Calculated properties

crystal  space group  case  method  10% accumulation frequency of the lattice thermal conductivity [THz]  50% accumulation frequency of the lattice thermal conductivity [THz]  90% accumulation frequency of the lattice thermal conductivity [THz]
3C-SiC  F-43m  300 K, relaxation-time approximation  PBEsol (partly with r2SCAN force constants) + Boltzmann transport (3- and 4-phonon and isotope scattering)  1.4  5.3  11